[r²SCAN] an extra Be atom in hydrogenated amorphous silicon carbonitride (SiCN:H) with 39% H, charge +1, Fermi level at mid-gap, mean over cells' lowest sites (remark: not checked against measurements; the glass is a bond-switching model; charge or spin leaves the guest in some cells): solution energy (against bulk Be) = 1.33 eV, solution energy (against a free Be atom) = -2.46 eV
[PBE0-D3(BJ) on r²SCAN+rVV10 geometries] a-Si:H supercell of composition H12Si108 (hydrogen atomic fraction 10%), one NH3 molecule, at one cell's lowest site, centred 1.62 Å from the nearest atom of the undisturbed glass, closest contact N to Si 1.90 Å (remark: not checked against measurements; a learned potential made the glass; bonds of the glass change): solution energy (from the free gas, negative if bound) = -1.46 eV